Calculated properties

PBEsol + a wind-force scattering model run on orthorhombic Si₂Ti (#63), vacancy-mediated Si self-diffusion jump, diffusion step of 3.15 Å between Si sites, from 4c (closest atom Si, 2.38 Å away) to 4c (closest atom Si, 2.51 Å away), displacement 0, -0.19, 0.5 in lattice coordinates (remark: the same calculation in r2SCAN missed its lab check; the scattering model may not suit this case; the calculated sign isn't robust; its sign is often wrong in transition metals) finished: wind effective valence times resistivity, K, with the current parallel to the atomic jump (negative sign for a wind force along the electron flow) = -12 μΩ-cm
PBEsol + a wind-force scattering model run on Ru (P63/mmc), jump of one solute Zn atom into a neighboring Ru vacancy, 2.64 Å jump with fractional vector 0.33, 0.67, 0.5 (remark: the same calculation in r2SCAN missed its lab check; its sign is often wrong in transition metals) finished: wind effective valence times resistivity, K, with the current parallel to the atomic jump (negative sign for a wind force along the electron flow) = 46 μΩ-cm
LAK + a wind-force scattering model run on cubic Rh (#225), exchange of a solute Sn atom with a neighboring Rh vacancy, d = 2.69 Å, Δ(x, y, z) = (0, 0.5, 0.5) in fractional coordinates (remark: the same calculation in r2SCAN missed its lab check; its sign is often wrong in transition metals) finished: wind effective valence times resistivity, K, with the current parallel to the atomic jump (negative sign for a wind force along the electron flow) = 63 μΩ-cm
LAK + a wind-force scattering model run on cubic Mo (#229), exchange of a solute W atom with a neighboring Mo vacancy, d = 2.73 Å, Δ(x, y, z) = (0.5, 0.5, 0.5) in fractional coordinates (remark: the same calculation in r2SCAN missed its lab check; the scattering model may not suit this case; its sign is often wrong in transition metals) finished: wind effective valence times resistivity, K, with the current parallel to the atomic jump (negative sign for a wind force along the electron flow) = 84 μΩ-cm
LAK + a wind-force scattering model run on cubic Ir (#225), exchange of a solute Ag atom with a neighboring Ir vacancy, d = 2.72 Å, Δ(x, y, z) = (0, 0.5, 0.5) in fractional coordinates (remark: the same calculation in r2SCAN missed its lab check; the calculated sign isn't robust; its sign is often wrong in transition metals) finished: wind effective valence times resistivity, K, with the current parallel to the atomic jump (negative sign for a wind force along the electron flow) = -1 μΩ-cm
LAK + a wind-force scattering model run on orthorhombic PtSi (#62), vacancy-mediated Pt self-diffusion jump, d = 2.87 Å, Δ(x, y, z) = (-0.5, 0, 0.12) in fractional coordinates (remark: the same calculation in r2SCAN missed its lab check; the crystal distorts easily, so it may depend on the cell; its sign is often wrong in transition metals) finished: wind effective valence times resistivity, K, with the current parallel to the atomic jump (negative sign for a wind force along the electron flow) = -455 μΩ-cm
RPBE + a wind-force scattering model run on Cu (Fm-3m), jump of one solute Rh atom into a neighboring Cu vacancy, 2.53 Å jump with fractional vector 0, 0.5, 0.5 (remark: the same calculation in r2SCAN missed its lab check) finished: wind effective valence times resistivity, K, with the current parallel to the atomic jump (negative sign for a wind force along the electron flow) = -356 μΩ-cm
LAK + a wind-force scattering model run on orthorhombic Si₂Zr (#63), vacancy-mediated Zr self-diffusion jump, d = 3.64 Å, Δ(x, y, z) = (0, -0.21, -0.5) in fractional coordinates (remark: the same calculation in r2SCAN missed its lab check; another atom leaves its site on the way; its sign is often wrong in transition metals) finished: wind effective valence times resistivity, K, with the current parallel to the atomic jump (negative sign for a wind force along the electron flow) = 145 μΩ-cm
LAK + a wind-force scattering model run on cubic Ta (#229), exchange of a solute Mg atom with a neighboring Ta vacancy, d = 2.86 Å, Δ(x, y, z) = (0.5, 0.5, 0.5) in fractional coordinates (remark: the same calculation in r2SCAN missed its lab check; its sign is often wrong in transition metals) finished: wind effective valence times resistivity, K, with the current parallel to the atomic jump (negative sign for a wind force along the electron flow) = 25 μΩ-cm
r²SCAN + a wind-force scattering model run on cubic Au (#225), exchange of a solute Rh atom with a neighboring Au vacancy, d = 2.92 Å, Δ(x, y, z) = (0, 0.5, 0.5) in fractional coordinates (remark: this method missed its lab check; may depend on the cell's size) finished: wind effective valence times resistivity, K, with the current parallel to the atomic jump (negative sign for a wind force along the electron flow) = -249 μΩ-cm
PBEsol + a wind-force scattering model run on tetragonal Al₂Cu (#140), vacancy-mediated Al self-diffusion jump, d = 2.85 Å, Δ(x, y, z) = (0.18, 0.18, -0.5) in fractional coordinates (remark: the same calculation in r2SCAN missed its lab check) finished: wind effective valence times resistivity, K, with the current parallel to the atomic jump (negative sign for a wind force along the electron flow) = -97 μΩ-cm
r²SCAN + a wind-force scattering model run on cubic Nb (#229), exchange of a solute In atom with a neighboring Nb vacancy, d = 2.86 Å, Δ(x, y, z) = (0.5, 0.5, 0.5) in fractional coordinates (remark: this method missed its lab check; its sign is often wrong in transition metals) finished: wind effective valence times resistivity, K, with the current parallel to the atomic jump (negative sign for a wind force along the electron flow) = 69 μΩ-cm
RPBE + a wind-force scattering model run on orthorhombic AlZr (#63), vacancy-mediated Zr self-diffusion jump, d = 4.27 Å, Δ(x, y, z) = (0, 0, 1) in fractional coordinates (remark: the same calculation in r2SCAN missed its lab check; may depend on the cell's size; its sign is often wrong in transition metals) finished: wind effective valence times resistivity, K, with the current parallel to the atomic jump (negative sign for a wind force along the electron flow) = -363 μΩ-cm
r²SCAN + a wind-force scattering model run on tetragonal Al₃Nb (#139), vacancy-mediated Al self-diffusion jump, Al(4d) → equivalent Al(4d) in the Al3Ti-type (D0_22) structure, d = 2.71 Å, jump vector (-0.5, 0.5, 0) in units of a, b, c (remark: this method missed its lab check; the scattering model may not suit this case; may be far off, as the crystal has few carriers; its sign is often wrong in transition metals) finished: wind effective valence times resistivity, K, with the current parallel to the atomic jump (negative sign for a wind force along the electron flow) = -123 μΩ-cm
r²SCAN + a wind-force scattering model run on IrSi (Pnma), jump of one host Ir atom into a neighboring Ir vacancy, 3.04 Å jump with fractional vector 0, -0.5, -0.41 (remark: this method missed its lab check; the crystal distorts easily, so it may depend on the cell; may depend on the cell's size; its sign is often wrong in transition metals) finished: wind effective valence times resistivity, K, with the current parallel to the atomic jump (negative sign for a wind force along the electron flow) = 218 μΩ-cm, electron-wind coefficient K = Z*_wind ρ for current along b (negative for a push along the electron flow) = 148 μΩ-cm, electron-wind coefficient K = Z*_wind ρ for current along c (negative for a push along the electron flow) = 247 μΩ-cm
LAK + a wind-force scattering model run on Ag (Fm-3m), jump of one solute Zr atom into a neighboring Ag vacancy, 2.9 Å jump with fractional vector 0, 0.5, 0.5 (remark: the same calculation in r2SCAN missed its lab check; may depend on the cell's size) finished: wind effective valence times resistivity, K, with the current parallel to the atomic jump (negative sign for a wind force along the electron flow) = -770 μΩ-cm